DFT results

Within rev-vdW-DF2, a WSe2 monolayer covered by a parallel-oriented MoSe2 monolayer in AbA BcB registry (sites lettered from the bottom, anions in capitals, strained to a common lattice) (remark: not checked against measurements) is found to have a valence band maximum relative to the vacuum above of -5.337 eV and a conduction band minimum relative to the vacuum above of -4.083 eV.

Within optB86b-vdW, a stack of α-In2Se3-type Ga2Se3 (fourfold side up), α-In2Se3-type Ga2Se3 (fourfold side up) and α-In2Se3-type Ga2Se3 (fourfold side down) (bottom to top) in AcBbA BaCcB CaAbC stacking (sites lettered from the bottom, anions in capitals) (remark: not checked against measurements; rough, as the gap is nearly or fully closed) is found to have a valence band maximum relative to the vacuum above of -5.438 eV and a conduction band minimum relative to the vacuum above of -5.447 eV.

4L-MoSe2 (AbA CaC AcA CbC) (sites lettered from the bottom, anions in capitals) was studied in HSE06 on r²SCAN+rVV10 geometries (remark: not checked against measurements), where its valence band maximum relative to the vacuum above (at Γ) equals -5.483 eV, its share of the valence band maximum on layer 1 from the bottom equals 11 %, its share of the valence band maximum on layer 2 from the bottom equals 39 %, its share of the valence band maximum on layer 3 from the bottom equals 39 %, its share of the valence band maximum on layer 4 from the bottom equals 11 % and its conduction band minimum relative to the vacuum above (at 0.56 of the way from Γ to K) equals -3.944 eV.

Within r²SCAN+rVV10, a 5-layer stack of BN in Ab Ca Bc Ab Ba stacking (sites lettered from the bottom, anions in capitals) (remark: not checked against measurements) is found to have a valence band maximum relative to the vacuum above (at 0.95 of the way from Γ to K) of -6.095 eV, a share of the valence band maximum on layer 1 from the bottom of 0.00 %, a share of the valence band maximum on layer 2 from the bottom of 0.00 %, a share of the valence band maximum on layer 3 from the bottom of 1 %, a share of the valence band maximum on layer 4 from the bottom of 38 % and a share of the valence band maximum on layer 5 from the bottom of 61 %.

Within optB86b-vdW, a stack of α-In2Se3-type In2S3 (fourfold side down), α-In2Se3-type In2S3 (fourfold side down) and α-In2Se3-type In2S3 (fourfold side up) (bottom to top) in AbBcA BcCaB CbAaC stacking (sites lettered from the bottom, anions in capitals) (remark: not checked against measurements; rough, as the gap is nearly or fully closed) is found to have a valence band maximum relative to the vacuum above of -5.563 eV and a conduction band minimum relative to the vacuum above of -5.574 eV.

Within HSE06 on r²SCAN+rVV10 geometries, a two-quintuple-layer α-In2Se3 slab with stacking sequence AcBbA-BcCaB and both tetrahedral sides adjoining the van der Waals gap (sites lettered from the bottom, anions in capitals) (remark: not checked against measurements; a layer's own planes slip at some shifts, so it may keep its form only by symmetry) is found to have a valence band maximum relative to the vacuum above (at 0.30 of the way from Γ to M) of -6.953 eV, a share of the valence band maximum on layer 1 from the bottom of 55 %, a share of the valence band maximum on layer 2 from the bottom of 45 %, a conduction band minimum relative to the vacuum above (at Γ) of -5.670 eV, a share of the conduction band minimum on layer 1 from the bottom of 49 % and a share of the conduction band minimum on layer 2 from the bottom of 51 %.

Within HSE06 on r²SCAN+rVV10 geometries, a bilayer of PtSSe (S-Pt-Se from the bottom) on H-MoTe2 in AbA BcA stacking (sites lettered from the bottom, anions in capitals, strained to a common lattice) (remark: not checked against measurements) is found to have a valence band maximum relative to the vacuum above (at K) of -4.850 eV, a share of the valence band maximum on layer 1 from the bottom of 100 %, a share of the valence band maximum on layer 2 from the bottom of 0.00 %, a conduction band minimum relative to the vacuum above (at 0.77 of the way from Γ to K) of -3.884 eV, a share of the conduction band minimum on layer 1 from the bottom of 9 % and a share of the conduction band minimum on layer 2 from the bottom of 91 %.

Within rev-vdW-DF2 with spin-orbit coupling, a 5-layer stack of InSe in AbbA BccB AbbA BccB AbbA stacking (sites lettered from the bottom, anions in capitals) (remark: not checked against measurements) is found to have a valence band maximum relative to the vacuum above (at 0.12 of the way from Γ to K) of -5.557 eV, a share of the valence band maximum on layer 1 from the bottom of 12 %, a share of the valence band maximum on layer 2 from the bottom of 23 %, a share of the valence band maximum on layer 3 from the bottom of 30 %, a share of the valence band maximum on layer 4 from the bottom of 23 % and a share of the valence band maximum on layer 5 from the bottom of 12 %.

a bilayer of H-MoSTe (S-Mo-Te from the bottom) on MoSe2 in AbA CaC stacking (sites lettered from the bottom, anions in capitals, strained to a common lattice) was studied in rev-vdW-DF2 with spin-orbit coupling (remark: not checked against measurements), where its valence band maximum relative to the vacuum above (at Γ) equals -3.862 eV, its share of the valence band maximum on layer 1 from the bottom equals 59 %, its share of the valence band maximum on layer 2 from the bottom equals 41 %, its conduction band minimum relative to the vacuum above (at 0.56 of the way from Γ to K) equals -3.527 eV, its share of the conduction band minimum on layer 1 from the bottom equals 3 % and its share of the conduction band minimum on layer 2 from the bottom equals 97 %.

Within HSE06 on r²SCAN+rVV10 geometries, SnS2 on H-MoTe2 (antiparallel heterobilayer, AbA BaC stacking) (sites lettered from the bottom, anions in capitals, strained to a common lattice) (remark: not checked against measurements) is found to have a valence band maximum relative to the vacuum above (at K) of -5.354 eV, a share of the valence band maximum on layer 1 from the bottom of 100 %, a share of the valence band maximum on layer 2 from the bottom of 0.00 %, a conduction band minimum relative to the vacuum above (at M) of -4.855 eV, a share of the conduction band minimum on layer 1 from the bottom of 4 % and a share of the conduction band minimum on layer 2 from the bottom of 96 %.

Within PBEsol with spin-orbit coupling, a two-dimensional NbOBr2 monolayer with the NbOI2-type lattice (at +1% biaxial strain, relaxed from a polar start) (remark: not checked against measurements) is found to have a valence band maximum relative to the vacuum above (at X) of -5.606 eV and a conduction band minimum relative to the vacuum above (at Y) of -4.769 eV.

Within LDA, a 5-layer stack of WS2 in AbA CaC AbA BcB CaC stacking (sites lettered from the bottom, anions in capitals) (remark: not checked against measurements) is found to have a valence band maximum relative to the vacuum above of -5.396 eV and a conduction band minimum relative to the vacuum above of -4.476 eV.